First-principles data

| compound | theory | r(Al···N) of the scissile bond in the transition structure [Å] | ν‡ (magnitude of the imaginary frequency, fixed slab) [cm^-1] | transition-state net Bader charge of the adsorbate [e] | ZPE correction to the forward barrier [eV] |
|---|---|---|---|---|---|
| formation of surface-bound Al(N(CH3)2) and N(CH3)2 fragments from adsorbed Al(N(CH3)2)2 on the (110) face of RuAl terminated by aluminum and ruthenium | rev-vdW-DF2 | 2.29 | 123 | 0.44 | 0.01 |